First-principles data

## Cd3SiO5 (space group P4/nmm), (001) surface, ending in half a plane of Cd over O, from the bulk band edges
DFT-r2SCAN results
ionization potential: 4.95 eV